Calculated properties

Task: estimate the r²SCAN+rVV10 result for La7BiBr12 (R-3m).
Answer: field gradient Vzz (Bi) 36.0 ×10²¹ V/m², field gradient's asymmetry (Bi) 0.00, quadrupole coupling size (Bi) 368 MHz and highest NQR line (Bi) 61.3 MHz

Task: estimate the r²SCAN result for CsInSiO4 (Imm2).
Answer: energy above hull 51 meV/atom, cohesive energy 5.10 eV/atom and density 4.32 g/cm³

Q: What does r²SCAN give for La3RhAuO (P2_1/m)?
A: The unscreened plasma energy of free electrons is 1.90 eV, the least unscreened plasma energy over polarisations is 1.49 eV, the lowest plasmon is 11.63 eV, the plasmonic quality −ε1/ε2 at 633 nm is 0.08, the sunlight absorbed by an opaque piece is 50 % and the daylight through a 10 nm film is 42 %.

Task: estimate the r²SCAN result for Fe2AlGe (Fm-3m).
Answer: bulk modulus 121 GPa

Q: What does r²SCAN give for NiCr2Se4 (C2/m)?
A: The quadrupole coupling size (Cr) is 3.22 MHz and the highest NQR line (Cr) is 1.61 MHz.

Q: What does r²SCAN give for La2Ru2Al (Immm)?
A: The volume is 21.9 Å³/atom.

Task: estimate the r²SCAN+rVV10 result for Cs2Gd6N2Te7 (C2/m).
Answer: bulk over shear modulus 2.12, longitudinal sound speed 3.02 km/s, transverse sound speed 1.63 km/s, mean sound speed 1.82 km/s, Debye temperature 168 K and minimum lattice thermal conductivity 0.34 W/(m K)

Task: estimate the r²SCAN result for Mg7Cu (P-6m2).
Answer: unscreened plasma energy of free electrons 6.33 eV, least unscreened plasma energy over polarisations 6.19 eV, lowest plasmon 11.15 eV, plasmonic quality −ε1/ε2 at 633 nm 2.5, sunlight absorbed by an opaque piece 14 % and daylight through a 10 nm film 21 %

Q: What does r²SCAN give for Fe6RhPd5 (Immm)?
A: The nearest neighbours (Fe–Rh) is 2.63 Å and the nearest neighbours (Fe–Pd) is 2.65 Å.

Task: estimate the r²SCAN result for CsAgO2 (Cmcm).
Answer: hole mass (along c) 1.3 m_e, hole mass (along a) 6.5 m_e and hole mass (along b) 8.8 m_e

Q: What does r²SCAN give for Ca2NiPtP2 (Pmc2_1)?
A: The shear modulus is 53.1 GPa, the Young's modulus is 135 GPa, the Poisson ratio is 0.27, the density is 5.87 g/cm³, the hydrostatic bulk modulus is 96.0 GPa and the universal anisotropy index is 0.96.

Task: estimate the r²SCAN result for Ta2NbMo5 (I4/mmm).
Answer: elastic constant (C11) 370 GPa, elastic constant (C12) 214 GPa, elastic constant (C13) 153 GPa, elastic constant (C33) 431 GPa, elastic constant (C44) 79.6 GPa and elastic constant (C66) 139 GPa